Simulation summary

Within r²SCAN with HSE06 band edges, Zn vacancy in ZnRh2Se4 in Fd-3m (in the growth that favours it most) (remark: further charges may be stable) is found to have a formation energy in the -1 charge state with the Fermi level at the valence band maximum of 1.45 eV and a formation energy in the -2 charge state with the Fermi level at the valence band maximum of 2.27 eV.
A Mg substitutional on Zn (Mg_{Zn}) in zinc monoxide in P6_3mc (2b site (1/3, 2/3, 0.17), under the growth conditions most favorable for the defect) was studied in r²SCAN with HSE06 band edges, where its formation energy in the 0 charge state with the Fermi level at the valence band maximum equals 0.12 eV.